Calculated properties

| Crystal | System | Method | Remark | Quadrupole coupling C_Q of ¹⁷O [MHz] |
|---|---|---|---|---|
| amorphous In-Ga-Zn oxide (In:Ga:Zn = 3:1:2) | O atom (bonded to 1 In, 1 Ga and 2 Zn at 1.90 to 2.48 Å), defect-free, quenched sample 5 | LAK on r²SCAN geometries | such values missed their lab check; a learned potential made the glass | 3.27 |
| amorphous 2:3:1 indium-gallium-zinc oxide | O atom (bonded to 3 Ga at 1.85 to 1.90 Å) (the lower in coupling of 2 such), defect-free, quenched sample 1 | LAK on r²SCAN geometries | such values missed their lab check; a learned potential made the glass | 4.96 |